With r²SCAN, we obtain for a Si dangling bond (backed by three Si, a centre of the Pb family) near the interface of Si2N2O layer on Si(001) (0.8 Å into the Si from interface 1, total charge 0, reaction: Si-H → bare Si + H in a nearby bond) (remark: one path at one site in one model; more than one step, with one saddle converged; only H's modes are counted; the same calculation in HSE06 missed its lab check) a zero-point correction to the forward barrier (with hydrogen) of -0.072 eV, a zero-point correction to the forward barrier (with deuterium) of -0.051 eV, a zero-point correction to the reverse barrier (with hydrogen) of -0.064 eV, a zero-point correction to the reverse barrier (with deuterium) of -0.045 eV, a zero-point correction to the reaction energy (with hydrogen) of -0.008 eV and a zero-point correction to the reaction energy (with deuterium) of -0.006 eV.